Simulation summary

[CCSD(T)//ωB97X-D3(BJ)] dissociative electron attachment to gas-phase SbHBr2 yielding H⁻ and SbBr2 (remark: not checked against measurements): E_th (thermochemical, 0 K) = 1.85 eV
[r²SCAN] TaAl3 (I4/mmm), D022 structure, in tension along [110], other stresses relaxed: volume strain ε_V in tension at ε = 15% = 10.3 %, volume strain ε_V in tension at ε = 17.5% = 11.9 %, volume strain ε_V in tension at ε = 20% = 13.3 %, volume strain ε_V in tension at ε = 22.5% = 14.1 %